Simulation summary

In2Te [Cmcm, No. 63], +1% biaxial strain in the (100) plane
functional: PET-OMAD-S (machine-learned potential)
volume: 29.4 Å³/atom

Mg2SCl2 [P-3m1, No. 164]
functional: r²SCAN+rVV10
mean electron effective mass: 0.49 m_e

Ca2SnTe3 [Immm, No. 71]
functional: MS0
formation energy: -1.22 eV/atom

Pb2Zn2S3Se [R-3m, No. 166]
functional: LDA
formation energy: -0.53 eV/atom